Calculated properties

## Ru(PF$_2$)_ads on ruthenium (0001)
rev-vdW-DF2 results
shortest bond from adsorbate Ru to surface Ru: 2.38 Å
shortest bond from adsorbate P to surface Ru: 2.27 Å
Ru-P bond length within the adsorbate: 2.28 Å
longest F-P bond length within the adsorbate: 1.63 Å